Computed values

According to LC-ωPBE-D3(BJ)/SMD//B3LYP-D4, the aqueous cleavage of the Ti-N bond of Ti(OOH)(OH)2-NHTi(OH)3 (a cluster model of titanium nitride in peroxide) by OH⁻ (3 further explicit waters, etchant at 1 mol/L, hydrolysis) (remark: this method missed its lab check; the change with temperature is unreliable; the metal has fewer neighbors than in many solids, so may react far more easily than its film; the metal may hold too few waters; ωB97M-V's barriers on metals are below measured ones; forms with a further bridge, which can be much lower, were left out) has a log₁₀(k<sub>TST</sub>/s⁻¹) per bond (80 °C, [etchant] = 1 M) of 10.6.

According to r²SCAN-D4/SMD//B3LYP-D4, the HF-aided reaction of Si(NH<sub>2</sub>)<sub>2</sub>(OH)-NHSiH<sub>3</sub> (SiN cluster model) with liquid water to break the Si-N bond (explicit solvation by 3 further H2O, 1 mol dm⁻³ etchant, by an associative mechanism) (remark: this method missed its lab check; the change with temperature is unreliable; probably overstates the barrier, as another protonated group would leave first; ωB97M-V's Si-N barriers are far below those from measured etch rates) has a log₁₀(k<sub>TST</sub>/s⁻¹) per bond (80 °C, [etchant] = 1 M) of 5.7.

According to ωB97M-V/C-PCM//B3LYP-D4, the aqueous cleavage of the Ti-O bond of Ti(OH)3-OTi(OH)3 (a cluster model of TiO2) by HBr (3 further explicit waters, etchant at 1 mol/L, its parts already together, a path on which the metal first binds the new group) (remark: this method missed its lab check; the change with temperature is unreliable; the metal has fewer neighbors than in many solids, so may react far more easily than its film; the metal may hold too few waters; ωB97M-V's barriers on metals are below measured ones; forms with a further bridge, which can be much lower, were left out) has a base-10 logarithm of the per-bond Eyring rate in s⁻¹ at 80 °C and a pre-associated etchant concentration of 1 mol L⁻¹ of 4.1.

According to ωB97M-V/C-PCM//B3LYP-D4, the Si-C bond-breaking step in wet etching of low-k SiCOH (modeled by the Si(OSiH<sub>3</sub>)<sub>2</sub>(OH)-CH<sub>3</sub> cluster) by HF in water (explicit solvation by 3 further H2O, 1 mol dm⁻³ etchant, by an associative mechanism) (remark: this method missed its lab check; the change with temperature is unreliable) has a log₁₀(k<sub>TST</sub>/s⁻¹) per bond (80 °C, [etchant] = 1 M) of -14.9.

According to r²SCAN-D4/SMD//B3LYP-D4, the cleavage of the Ge–Ge bond in the Ge cluster model GeH<sub>2</sub>(OH)-GeH<sub>3</sub> by aqueous HF<sub>2</sub>⁻ (3 additional explicit water molecules, 1 M etchant, direct pathway without adduct formation) (remark: this method missed its lab check; the change with temperature is unreliable; the vibrations don't confirm a saddle; ωB97M-V's barriers for Ge and SiGe are far above those from measured etch rates) has a log₁₀(k<sub>TST</sub>/s⁻¹) per bond (80 °C, [etchant] = 1 M) of -6.2.

At the ωB97M-V/C-PCM//B3LYP-D4 level, the breaking of the In-Sb bond in a cluster model of InSb, InCl<sub>2</sub>(H<sub>2</sub>O)-SbH<sub>2</sub>, on reaction with HCl in the aqueous phase (pathway with the new ligand coordinating to the metal first, 3 additional explicit waters, preformed etchant complex at 1 mol/L) (remark: this method missed its lab check; the change with temperature is unreliable; the metal has fewer neighbors than in many solids, so may react far more easily than its film; the metal may hold too few waters; ωB97M-V's barriers on metals are below measured ones) shows a base-10 logarithm of the per-bond Eyring rate in s⁻¹ at 80 °C and a pre-associated etchant concentration of 1 mol L⁻¹ of -1.1.

According to LC-ωPBE-D3(BJ)/SMD//B3LYP-D4, the aqueous cleavage of the Si-O bond of Si(CH3)(OH)2-OSiH3 (a cluster model of a low-k organosilicate) by HF with H3O⁺ (3 further explicit waters, etchant at 1 mol/L, its parts already together, associative path) (remark: this method missed its lab check; the change with temperature is unreliable) has a base-10 logarithm of the per-bond Eyring rate in s⁻¹ at 80 °C and a pre-associated etchant concentration of 1 mol L⁻¹ of 1.5.

According to LC-ωPBE-D3(BJ)/SMD//B3LYP-D4, the aqueous cleavage of the Si-O bond of Si(OH)3-OAl(OH)2(H2O) (a cluster model of a silicate of Al) by HF with H3O⁺ (3 further explicit waters, etchant at 1 mol/L, its parts already together, associative path) (remark: this method missed its lab check; the change with temperature is unreliable; the metal has fewer neighbors than in many solids, so may react far more easily than its film; the metal may hold too few waters; forms with a further bridge, which can be much lower, were left out) has a base-10 logarithm of the per-bond Eyring rate in s⁻¹ at 80 °C and a pre-associated etchant concentration of 1 mol L⁻¹ of 4.0.